Simulation summary

Ti diffusion along the Σ3(111)[11̄0] symmetric tilt GB in fcc Al / r2SCAN (remark: this method missed its lab check) / solute segregation energy from the preferred site in bulk aluminum (negative for binding) -0.01 eV